Q: What does GGA-PBEsol give for Ca1 Ir2 O6 Sr1 [C2/m] (superlattice, 2/2 stacking) (remark: doubtful)?
A: The cell volume per atom is 12 Å3/atom.